Simulation summary

Calculations on O impurity at the (11-21) symmetric tilt boundary with [1-100] tilt axis in hexagonal close-packed Ru (areal solute density 1/0.84 nm⁻²) with PBEsol (remark: the same calculation in r2SCAN missed its lab check) yield a segregation energy from an interstitial site in bulk Ru (negative if bound) (most stable site) of -0.64 eV.